{"formula": "BaZn2O3", "sg": "Immm", "xc": "r2SCAN", "electron occupation of the 5p subshell per barium atom": 5.9, "occupied Ba 5p band centre relative to the VBM [eV]": -11.62, "electron occupation of the 3d subshell per zinc atom": 9.9, "occupied Zn 3d band centre relative to the VBM [eV]": -5.14, "electron occupation of the 2p subshell per oxygen atom": 5.4, "occupied O 2p band centre relative to the VBM [eV]": -2.59}
{"formula": "ScPt2In7", "sg": "I4/mmm", "xc": "r2SCAN", "electron occupation of the 3d subshell per scandium atom": 2.0, "occupied Sc 3d band centre relative to EF [eV]": -1.77, "electron occupation of the 5d subshell per platinum atom": 9.0, "occupied Pt 5d band centre relative to EF [eV]": -3.66, "electron occupation of the 5s subshell per indium atom": 1.1, "occupied In 5s band centre relative to EF [eV]": -5.95}
{"formula": "MnNiP2", "sg": "Pmn21", "xc": "r2SCAN", "electron occupation of the 3d subshell per manganese atom": 5.9, "occupied Mn 3d band centre relative to EF [eV]": -2.68, "electron occupation of the 3d subshell per nickel atom": 8.8, "occupied Ni 3d band centre relative to EF [eV]": -2.94, "electron occupation of the 3p subshell per phosphorus atom": 3.7, "occupied P 3p band centre relative to EF [eV]": -4.93}
{"formula": "La2Co3Ru", "sg": "Cm", "xc": "r2SCAN", "electron occupation of the 5d subshell per lanthanum atom": 2.6, "occupied La 5d band centre relative to EF [eV]": -2.48, "electron occupation of the 4f subshell per lanthanum atom": 0.2, "occupied La 4f band centre relative to EF [eV]": -1.72, "electron occupation of the 3d subshell per cobalt atom": 7.7, "occupied Co 3d band centre relative to EF [eV]": -2.28}
{"formula": "BaPt3Si", "sg": "P4mm", "xc": "r2SCAN", "electron occupation of the 5p subshell per barium atom": 6.0, "occupied Ba 5p band centre relative to EF [eV]": -12.99, "electron occupation of the 5d subshell per platinum atom": 9.1, "occupied Pt 5d band centre relative to EF [eV]": -3.41, "electron occupation of the 3p subshell per silicon atom": 2.9, "occupied Si 3p band centre relative to EF [eV]": -4.52}
{"formula": "Si7C", "sg": "P-43m", "xc": "r2SCAN", "electron occupation of the 3p subshell per silicon atom": 2.7, "occupied Si 3p band centre relative to EF [eV]": -4.10, "electron occupation of the 2p subshell per carbon atom": 3.5, "occupied C 2p band centre relative to EF [eV]": -4.99}
{"formula": "C16H12Cl2F2N2", "sg": "P21/c", "xc": "r2SCAN+rVV10", "electron occupation of the 3p subshell per chlorine atom": 5.0, "occupied Cl 3p band centre relative to the VBM [eV]": -3.08, "electron occupation of the 2p subshell per fluorine atom": 5.2, "occupied F 2p band centre relative to the VBM [eV]": -5.90}
{"formula": "AuSb2H4F16", "sg": "P-1", "xc": "r2SCAN+rVV10", "electron occupation of the 5d subshell per gold atom": 9.2, "occupied Au 5d band centre relative to the VBM [eV]": -1.89, "electron occupation of the 5s subshell per antimony atom": 0.6, "occupied Sb 5s band centre relative to the VBM [eV]": -8.55, "electron occupation of the 5p subshell per antimony atom": 0.8, "occupied Sb 5p band centre relative to the VBM [eV]": -5.19}
{"formula": "C3H8NO5P", "sg": "P21/c", "xc": "r2SCAN+rVV10", "electron occupation of the 2p subshell per carbon atom": 2.6, "occupied C 2p band centre relative to the VBM [eV]": -4.78, "electron occupation of the 1s subshell per hydrogen atom": 0.6, "occupied H 1s band centre relative to the VBM [eV]": -5.73, "electron occupation of the 3p subshell per phosphorus atom": 1.3, "occupied P 3p band centre relative to the VBM [eV]": -4.92}
{"formula": "Sc5Co4Sn", "sg": "P4/mmm", "xc": "r2SCAN", "electron occupation of the 3d subshell per scandium atom": 2.0, "occupied Sc 3d band centre relative to EF [eV]": -1.78, "electron occupation of the 3d subshell per cobalt atom": 7.9, "occupied Co 3d band centre relative to EF [eV]": -1.79, "electron occupation of the 5s subshell per tin atom": 1.4, "occupied Sn 5s band centre relative to EF [eV]": -8.07}
{"formula": "Tl3Sc2US6", "sg": "C2/m", "xc": "r2SCAN", "electron occupation of the 6s subshell per thallium atom": 1.9, "occupied Tl 6s band centre relative to the VBM [eV]": -5.77, "electron occupation of the 6p subshell per thallium atom": 0.9, "electron occupation of the 3d subshell per scandium atom": 1.6, "electron occupation of the 6d subshell per uranium atom": 2.1, "electron occupation of the 5f subshell per uranium atom": 3.1}
{"formula": "La3AlO", "sg": "Cmcm", "xc": "r2SCAN+rVV10", "electron occupation of the 2p subshell per oxygen atom": 4.7, "occupied O 2p band centre relative to EF [eV]": -5.02}
{"formula": "MoRh5", "sg": "Cmmm", "xc": "r2SCAN", "electron occupation of the 4d subshell per molybdenum atom": 5.0, "occupied Mo 4d band centre relative to EF [eV]": -3.47, "electron occupation of the 4d subshell per rhodium atom": 8.2, "occupied Rh 4d band centre relative to EF [eV]": -3.12}
{"formula": "Cu2HgI3Br", "sg": "Cm", "xc": "r2SCAN+rVV10", "electron occupation of the 3d subshell per copper atom": 9.9, "occupied Cu 3d band centre relative to the VBM [eV]": -1.34, "electron occupation of the 5d subshell per mercury atom": 10, "occupied Hg 5d band centre relative to the VBM [eV]": -7.28, "electron occupation of the 5p subshell per iodine atom": 5.4, "occupied I 5p band centre relative to the VBM [eV]": -3.23}
{"formula": "Sr2ScAg3Sn4", "sg": "P-4m2", "xc": "r2SCAN", "electron occupation of the 3d subshell per scandium atom": 1.7, "occupied Sc 3d band centre relative to EF [eV]": -1.22, "electron occupation of the 4d subshell per silver atom": 9.8, "occupied Ag 4d band centre relative to EF [eV]": -4.96, "electron occupation of the 5s subshell per tin atom": 1.6, "occupied Sn 5s band centre relative to EF [eV]": -7.10}
{"formula": "Sr2Pd3InGe4", "sg": "P-4m2", "xc": "r2SCAN", "electron occupation of the 4s subshell per germanium atom": 1.5, "occupied Ge 4s band centre relative to EF [eV]": -8.52, "electron occupation of the 4p subshell per germanium atom": 3.0, "occupied Ge 4p band centre relative to EF [eV]": -2.88}
{"formula": "La6Ni2Au", "sg": "Immm", "xc": "r2SCAN", "electron occupation of the 5d subshell per lanthanum atom": 2.3, "occupied La 5d band centre relative to EF [eV]": -1.47, "electron occupation of the 4f subshell per lanthanum atom": 0.2, "occupied La 4f band centre relative to EF [eV]": -1.37, "electron occupation of the 3d subshell per nickel atom": 8.8, "occupied Ni 3d band centre relative to EF [eV]": -2.15}
{"formula": "Zr2Co2Si", "sg": "C2/c", "xc": "r2SCAN", "electron occupation of the 4d subshell per zirconium atom": 3.1, "occupied Zr 4d band centre relative to EF [eV]": -2.26, "electron occupation of the 3d subshell per cobalt atom": 7.9, "occupied Co 3d band centre relative to EF [eV]": -1.89, "electron occupation of the 3p subshell per silicon atom": 3.1, "occupied Si 3p band centre relative to EF [eV]": -3.71}
{"formula": "ZrOS", "sg": "P213", "xc": "r2SCAN", "electron occupation of the 4d subshell per zirconium atom": 2.1, "occupied Zr 4d band centre relative to the VBM [eV]": -3.62, "electron occupation of the 2p subshell per oxygen atom": 4.9, "occupied O 2p band centre relative to the VBM [eV]": -3.85, "electron occupation of the 3p subshell per sulfur atom": 4.7, "occupied S 3p band centre relative to the VBM [eV]": -1.72}
{"formula": "Au5InGe", "sg": "P4/mmm", "xc": "r2SCAN", "electron occupation of the 5d subshell per gold atom": 9.7, "occupied Au 5d band centre relative to EF [eV]": -4.77, "electron occupation of the 5s subshell per indium atom": 1.4, "occupied In 5s band centre relative to EF [eV]": -6.21, "electron occupation of the 5p subshell per indium atom": 2.4, "occupied In 5p band centre relative to EF [eV]": -4.09}
{"formula": "Sc6InS3", "sg": "P21/m", "xc": "r2SCAN", "electron occupation of the 3d subshell per scandium atom": 2.0, "occupied Sc 3d band centre relative to EF [eV]": -2.02, "electron occupation of the 5s subshell per indium atom": 1.3, "occupied In 5s band centre relative to EF [eV]": -5.54, "electron occupation of the 5p subshell per indium atom": 2.7, "occupied In 5p band centre relative to EF [eV]": -1.70}
{"formula": "VMoRuPt", "sg": "Pmmm", "xc": "r2SCAN", "electron occupation of the 3d subshell per vanadium atom": 3.8, "occupied V 3d band centre relative to EF [eV]": -1.83, "electron occupation of the 4d subshell per molybdenum atom": 5.2, "occupied Mo 4d band centre relative to EF [eV]": -2.74, "electron occupation of the 4d subshell per ruthenium atom": 7.3, "occupied Ru 4d band centre relative to EF [eV]": -2.73}
{"formula": "Sr2MnV2O8(OH)", "sg": "P21", "xc": "r2SCAN+U", "electron occupation of the 3d subshell per manganese atom": 4.9, "occupied Mn 3d band centre relative to the VBM [eV]": -4.00, "electron occupation of the 3d subshell per vanadium atom": 2.9, "occupied V 3d band centre relative to the VBM [eV]": -3.98, "electron occupation of the 2p subshell per oxygen atom": 4.9, "occupied O 2p band centre relative to the VBM [eV]": -3.15}
{"formula": "KGd2CuS4", "sg": "Cmcm", "xc": "r2SCAN", "electron occupation of the 3p subshell per potassium atom": 6.0, "occupied K 3p band centre relative to the VBM [eV]": -13.56, "electron occupation of the 5d subshell per gadolinium atom": 1.8, "electron occupation of the 4f subshell per gadolinium atom": 7.1, "occupied Gd 4f band centre relative to the VBM [eV]": -4.85, "electron occupation of the 3d subshell per copper atom": 9.7}
{"formula": "Rb2Y2UTe6", "sg": "C2/m", "xc": "r2SCAN+rVV10", "electron occupation of the 5s subshell per tellurium atom": 1.7, "occupied Te 5s band centre relative to the VBM [eV]": -10.14, "electron occupation of the 5p subshell per tellurium atom": 4.7, "occupied Te 5p band centre relative to the VBM [eV]": -1.75}
{"formula": "Cu2Au2Ga", "sg": "Cmc21", "xc": "r2SCAN", "electron occupation of the 4p subshell per gallium atom": 2.6, "occupied Ga 4p band centre relative to EF [eV]": -4.23}
{"formula": "weberite Na2CuGaF7", "xc": "r2SCAN+U", "electron occupation of the 2p subshell per fluorine atom": 5.7, "occupied F 2p band centre relative to the VBM [eV]": -3.14}
{"formula": "Sr3Cu2O4F2", "sg": "I4/mmm", "xc": "r2SCAN+U", "electron occupation of the 3d subshell per copper atom": 9.2, "occupied Cu 3d band centre relative to the VBM [eV]": -3.90, "electron occupation of the 2p subshell per oxygen atom": 5.3, "occupied O 2p band centre relative to the VBM [eV]": -2.45, "electron occupation of the 2p subshell per fluorine atom": 5.8, "occupied F 2p band centre relative to the VBM [eV]": -4.65}
{"formula": "PbMnH2Cl8", "sg": "C2/m", "xc": "r2SCAN+U+rVV10", "electron occupation of the 6s subshell per lead atom": 2.0, "occupied Pb 6s band centre relative to the VBM [eV]": -6.14, "electron occupation of the 6p subshell per lead atom": 1.2, "electron occupation of the 3d subshell per manganese atom": 5.0, "occupied Mn 3d band centre relative to the VBM [eV]": -4.03, "electron occupation of the 1s subshell per hydrogen atom": 0.5}
{"formula": "MnSe", "sg": "P4/nmm", "xc": "r2SCAN+rVV10", "electron occupation of the 3d subshell per manganese atom": 5.4, "occupied Mn 3d band centre relative to the VBM [eV]": -2.74, "electron occupation of the 4p subshell per selenium atom": 4.9, "occupied Se 4p band centre relative to the VBM [eV]": -2.81}
{"formula": "Cs3PrNd2Te6", "sg": "C2/m", "xc": "r2SCAN+rVV10", "electron occupation of the 5p subshell per cesium atom": 6.0, "occupied Cs 5p band centre relative to the VBM [eV]": -8.50, "electron occupation of the 5d subshell per praseodymium atom": 1.8, "electron occupation of the 5d subshell per neodymium atom": 1.8, "electron occupation of the 5s subshell per tellurium atom": 1.7, "occupied Te 5s band centre relative to the VBM [eV]": -10.00}
{"formula": "LaHfGe", "sg": "I4/mmm", "xc": "r2SCAN", "electron occupation of the 5d subshell per lanthanum atom": 2.1, "occupied La 5d band centre relative to EF [eV]": -1.64, "electron occupation of the 4f subshell per lanthanum atom": 0.1, "occupied La 4f band centre relative to EF [eV]": -1.26, "electron occupation of the 5d subshell per hafnium atom": 2.9, "occupied Hf 5d band centre relative to EF [eV]": -1.75}